Computed values

At the r2SCAN level, the (101) surface of Ca4Mg (I4/m) (11.1 Å film) shows an avg. NN distance rNN of 3.470 Å, a separation of the film's two opposite outermost atomic planes of 10.18 Å and a minimum atomic pair distance r_min of 3.364 Å.

At the SG4 level, FeLa2OsSi4 (Pm, monoclinic) shows a N(E) within ~0.4 eV of EF of 0.596 states/eV per atom.

At the r2SCAN level, a neutral barium vacancy (11-fold site) in barium orthothiosilicate (P21/m, monoclinic) (28 atoms/cell) shows an avg. 1NN radial relaxation around the defect (+ outward, − inward) of 0.048 Å and a maximum displacement of a host atom from its unrelaxed position of 0.236 Å.

At the HSE06 level, Cs2AuH5 (I4mm) shows a volume per atom of 23.5 A^3/atom.

At the r²SCAN+rVV10 level, bismuth substituting for tin in Ag2S4SnTi (Pmn21, orthorhombic) (1 out of 4) shows a substitutional energy of 0.95 eV.

According to r²SCAN+rVV10+SOC, a 2D sheet of I6Li2Te (R-3, rhombohedral) (2 monolayers) has a direction-averaged hole mass mh (harmonic mean) of 1.819 m_e.

At the HSE06 level, Cd substituting for Pd (site 1 of 3) in Sr2Pd4ZnP3 (P-4m2) (1 in 16) shows a substitutional energy of 0.95 eV.

According to r2SCAN, a neutral tantalum vacancy in Pt4Ta (C2/m, monoclinic) (30 atoms/cell) has a N(E) within ~0.4 eV of EF of 0.948 states/eV per atom.

According to HSE06, Au5Cr3 (Cmmm, orthorhombic) (remark: not the ground state) has a computed VBM–CBM gap of 0.00 eV.

At the HSE06 level, FeO6Sr2Ta (P21/c, monoclinic) (remark: not the ground state) shows a minimum atomic pair distance r_min of 1.978 Å.

At the PBEsol level, the Ga2GeSr2(010) surface (C2/m, monoclinic) (slab thickness = 8.4 Å) shows an E_vac − EF of 3.38 eV.

At the r2SCAN level, a (110)-oriented film of ordered PdIn0.5Al0.5 (thickness ≈ 9 Å) shows a computed VBM–CBM gap of 0.00 eV.

At the HSE06 level, aluminum substituting for zinc (site 3 of 3) in ordered Hg0.25Zn0.75Te (R3m, rhombohedral) (16.7% Al doping) (remark: doubtful) shows a computed widest DOS gap near the Fermi level EF of 0.354 eV.

At the BEEF-vdW level, Co substituting for Ni in Ti3Ni (Pm-3n) (1 in 8) shows a substitutional energy of 0.24 eV.

At the PBEsol level, AlAuCaSr (Amm2, orthorhombic) shows a ΔHf of -0.46 eV/atom.

According to r2SCAN, a (10-11)-oriented film of Cr6Ta7 (about 8 Å thick, with tungsten in place of the outermost chromium) has an E_vac − EF of 4.17 eV.

According to r2SCAN, Zn substituting for Cu in Ni3Cu (C2/m) (1 in 9) has a N(E) within ~0.4 eV of EF of 1.004 states/eV per atom, a spin polarization near EF of -67.75 % and a highest spin magnetic moment among all atomic sites of 0.800 μB.

According to PBEsol, nickel substituting for platinum (11-fold site) in diplatinum silicide (P31m, trigonal) (1 out of 18) has a lattice parameter a of 6.463 Å, a lattice parameter c of 3.534 Å, a mean dopant-site bond length (CN = 11) of 2.711 Å and a volume change per atom of -0.970 %.

At the r2SCAN level, the Ge6Nb2Ta(001) surface (C222, orthorhombic) (slab thickness = 13.5 Å) shows a computed VBM–CBM gap of 0.00 eV.

According to r²SCAN+SOC, a neutral lanthanum vacancy in Al4LaNb2 (I4/mmm, tetragonal) (28 atoms/cell) has a N(E) within ~0.4 eV of EF of 0.655 states/eV per atom.

At the EAM (force field) level, the Al12Ni(001) surface (Im-3, cubic) (slab thickness = 3.7 Å) shows a surface energy of 1.27 J/m2.

At the HSE06 level, ruthenium substituting for indium in wurtzite indium mononitride (1 out of 24) shows a computed widest DOS gap near the Fermi level EF of 0.771 eV and a computed E_LUMO − E_HOMO of 0.000 eV. When undoped InN (wurtzite, P63mc) is measured, the band gap is 0.7 eV (298 K, approximate).

According to HSE03, SnTe2 (Pa-3) (remark: doubtful: the average over energy may be far from the value at the Fermi level itself, and can even change the other way) has a N(E) within ~0.4 eV of EF of 0.344 states/eV per atom.

According to r2SCAN, Rb7KH2Cl2Br4 (Cm) has a mixing energy relative to K4HClBr2 and Rb4HClBr2 in the P2/m structure of 2.859 meV per atom.

At the PBEsol level, a neutral yttrium vacancy in Fe2GePY (I4mm, tetragonal) (25 atoms/cell) (remark: doubtful: the average over energy may be far from the value at the Fermi level itself, and can even change the other way) shows a N(E) within ~0.4 eV of EF of 0.790 states/eV per atom.

According to optB88-vdW, ordered Zr0.5Ti0.5PtPd2 (P4/mmm, tetragonal) (remark: doubtful: it includes the strain energy of another functional's geometry) has a mixing energy relative to ZrPtPd2 and TiPtPd2 in the P4/mmm structure of 5.025 meV per atom.

At the r²SCAN+SOC level, the (010) surface of PbClBr (Pnma) (9.1 Å film) (remark: doubtful: it includes the strain energy of another functional's geometry) shows a surface energy of 0.12 J/m2.

According to r²SCAN+D3(BJ)-ATM, the copper(II) tantalate(001) surface (P-1, triclinic) (slab thickness = 5.9 Å) (remark: not the ground state) has a magnetization M of 0.11 μB per atom.

According to PBEsol, a (010)-oriented film of Ru2Si (about 8 Å thick, with tungsten in place of the outermost ruthenium) has a N(E) within ~0.2 eV of EF of 0.805 states/eV per atom.

At the r2SCAN level, Ca5In (P4/mmm, tetragonal) shows a lattice parameter a of 3.871 Å and a lattice parameter c of 15.26 Å.

According to HSE12, the (0001) surface of Po (R-3m) (12.6 Å film) (remark: doubtful: it includes the strain energy of another functional's geometry) has a surface energy of 0.54 J/m2.

At the r2SCAN level, Fe6NiPtB8 (C2) shows a N(E) within ~0.4 eV of EF of 0.472 states/eV per atom, a spin polarization near EF of -39.65 % and a highest spin magnetic moment among all atomic sites of 1.719 μB.